Simulation summary

| crystal | symmetry | system | theory | result |
|---|---|---|---|---|
| AsCaMgPSr | Cmc21 | ε_biax = +3.6% in the (100) plane | HSE06 | maximum distance from Mg to its first-shell neighbors 2.822 angstrom; strain along the (100) plane normal -1.773 % |
| Co6Mg3Al2Si | Immm | at 1.5 GPa | r2SCAN | maximum distance from Mg to its first-shell neighbors 2.860 angstrom; dilatation ΔV/V -0.904 % |
| La2LiMgRu2Si4 | C222 | ε_biax = +3% in the (001) plane | r2SCAN | maximum distance from Mg to its first-shell neighbors 2.560 angstrom; strain along the (001) plane normal -2.237 % |
| Mg6Pt5Rh | Cmmm | - | r2SCAN | maximum distance from Mg to its first-shell neighbors 3.302 angstrom |
| As3Hf2Mg2Pt4Sb | C2 | ε_biax = -2.4% in the (001) plane | r2SCAN | maximum distance from Mg to its first-shell neighbors 3.100 angstrom; strain along the (001) plane normal 2.289 % |
| Ag3Hf3Hg2MgTi3 | Cmm2 | uniaxial strain ∥ [010]: -0.5% | r2SCAN | maximum distance from Mg to its first-shell neighbors 3.128 angstrom; mean strain normal to the load axis 0.197 % |
| Mg5Zn | Amm2 | - | r2SCAN | maximum distance from Mg to its first-shell neighbors 3.286 angstrom |
| PbMg2Se2Te | Immm | +2.25% uniaxial strain along [001] | HSE06 | maximum distance from Mg to its first-shell neighbors 3.049 angstrom; mean strain normal to the load axis -0.547 % |
| Mg2Zn2SiGeO8 | Cm | at 16 GPa | PBEsol | maximum distance from Mg to its first-shell neighbors 2.130 angstrom; dilatation ΔV/V -14.50 % |
| Mg2PbTe4Zn | Pm | uniaxial strain ∥ [100]: +1.5% | r2SCAN | maximum distance from Mg to its first-shell neighbors 2.951 angstrom; mean strain normal to the load axis -0.297 % |
| GeMg2O6Si | Cc | uniaxial strain ∥ [001]: +2.4% | r2SCAN | maximum distance from Mg to its first-shell neighbors 2.541 angstrom; mean strain normal to the load axis -0.344 % |
| MgHgZn2TeSe3 | Cm | +1.5% biaxial strain in the (001) plane | HSE06 | maximum distance from Mg to its first-shell neighbors 2.770 angstrom; strain along the (001) plane normal -1.850 % |
| Co2La2Mg | Cmmm | - | PBEsol | maximum distance from Mg to its first-shell neighbors 3.057 angstrom |
| beta-MgMoO4 | C2/m | ε_biax = -2.25% in the (001) plane | HSE06 | maximum distance from Mg to its first-shell neighbors 2.178 angstrom; strain along the (001) plane normal 1.467 % |
| I2MgO2Sr2 | C2/m | ε_biax = +2% in the (001) plane | HSE06 | maximum distance from Mg to its first-shell neighbors 1.919 angstrom; strain along the (001) plane normal -2.208 % |
| CrMg2N4Ta | P2/m | uniaxial strain ∥ [100]: -1.5% | HSE06 | maximum distance from Mg to its first-shell neighbors 2.219 angstrom; mean strain normal to the load axis 0.263 % |
| AlMg2N4Sb | Pmn21 | uniaxial strain ∥ [001]: +0.75% | HSE06 | maximum distance from Mg to its first-shell neighbors 2.116 angstrom; mean strain normal to the load axis -0.166 % |
| Mg4Sn3S7 | Imm2 | at 1 GPa | HSE06 | maximum distance from Mg to its first-shell neighbors 2.764 angstrom; dilatation ΔV/V -1.589 % |
| As3CsCu2Mg2 | Pmmm | pressurized to 1 GPa | r2SCAN | maximum distance from Mg to its first-shell neighbors 2.924 angstrom; dilatation ΔV/V -2.549 % |
| Cd3MgSe6Zn2 | Cm | ε_biax = -0.5% in the (001) plane | r2SCAN | maximum distance from Mg to its first-shell neighbors 2.626 angstrom; strain along the (001) plane normal 0.569 % |
| Cd2Hg2MgTe5 | Imm2 | ε_biax = +1.5% in the (001) plane | HSE06 | maximum distance from Mg to its first-shell neighbors 2.810 angstrom; strain along the (001) plane normal -2.005 % |
| BeMgMn2Te4 | Cm | uniaxial strain ∥ [010]: +1.5% | PBEsol | maximum distance from Mg to its first-shell neighbors 2.796 angstrom; mean strain normal to the load axis -0.493 % |
| Mg2MoO5 | Cmcm | pressurized to 5 GPa | r2SCAN | maximum distance from Mg to its first-shell neighbors 2.227 angstrom; dilatation ΔV/V -3.512 % |
| orthorhombic MgSiN2 | Pna21 | - | HSE06 | maximum distance from Mg to its first-shell neighbors 2.120 angstrom |